Calculated properties

bare Cu(111) surface, (2,4-dimethylpentadienyl)(ethylcyclopentadienyl)ruthenium adsorbed on a full inhibitor layer of acetylacetone (enol) (bound by Hacac → C5H7O2* + ½ H2; 2.7 per nm²), 1.48 nm² cell; transition-state theory on optB88-vdW//r²SCAN+rVV10 (remark: not checked against measurements; with estimated vibrations); Arrhenius activation energy of molecular desorption (250 °C): 0.70 eV; log10 of the rate constant of molecular desorption in s⁻¹ (150 °C): 10.6; log10 of the rate constant of molecular desorption in s⁻¹ (250 °C): 12.2
clean TiN (100) facet, reaction Ru(EtCp)2 → C14H17Ru* + H* (by C-H scission, on the surface's metal atoms; Ru(EtCp)2 = bis(ethylcyclopentadienyl)ruthenium) at a full inhibitor layer of (dimethylamino)dimethyl(octyl)silane (bound by SiMe2(nOct)(NMe2) → SiC12H28N* + ½ H2; 1.1 per nm²), less one molecule per cell,, 1.78 nm² cell, gas at 10 Pa; transition-state theory on r²SCAN+rVV10 (remark: not checked against measurements; its electronic state is in doubt; with estimated vibrations); Arrhenius activation energy of the reaction from the adsorbed state (250 °C): 1.39 eV; log10 of the prefactor of the reaction from the adsorbed state in s⁻¹ (250 °C): 13.5; log10 of the rate constant of the reaction from the adsorbed state in s⁻¹ (250 °C): 0.1; log10 of the reverse rate constant in s⁻¹ (250 °C): 4.3; log10 of the reaction probability per collision (250 °C): -6.9
Ru(0001) with O adatoms occupying 25% of the hcp hollow sites in a (2×2) array, reaction HfCp(NMe2)3 → Hf(C5H5)(NMe2)2* + NMe2* (HfCp(NMe2)3 = (cyclopentadienyl)tris(dimethylamido)hafnium), 1.01 nm² cell, gas at 10 Pa; transition-state theory on r²SCAN+rVV10 (remark: this method missed its lab check on sticking probabilities; crowded by its periodic images; the adsorbed molecule has a nearly broken bond); log10 of the prefactor of the reaction from the adsorbed state in s⁻¹ (250 °C): 13.0; log10 of the rate constant of the reaction from the adsorbed state in s⁻¹ (250 °C): 11.0
Si(110), with one H on each top Si atom, reaction Si-H* + HfCp(NMe2)3 → Si-Hf(C5H5)(NMe2)2* + HNMe2 (HfCp(NMe2)3 = (cyclopentadienyl)tris(dimethylamido)hafnium), 1.25 nm² cell; optB88-vdW//r²SCAN+rVV10 (remark: r2SCAN+rVV10 missed its lab check on barriers; a higher saddle may lie on the way); activation barrier (from the adsorbed state): 0.71 eV; transition-state energy (relative to the separated reactants): -0.11 eV